Simulation summary

Q: What does r2SCAN on r2SCAN+rVV10 geometries give for Ti_Ga substitutional defect at the 180° DW on (21-30) in wz-GaN (IDB* with kinks 2.5 u.c. apart, migration step = shift of the existing kinks, q = +1, A_wall = 87 Å² per defect) (remark: not checked against measurements)?
A: The domain-wall motion barrier without the defect, for the same wall area is 1.135 eV.